Crystal; Case; Theory; Remark; kt2 (electromechanical coupling) [%]
germanium-doped wurtzite Al0.67Sc0.33N (12.5% of the cation sites) with 4.17% compensating cation vacancies; fully relaxed, single Al24Sc16Ge6N48 SQS; PBEsol; the same calculation in r2SCAN+rVV10 missed its lab check; 20.1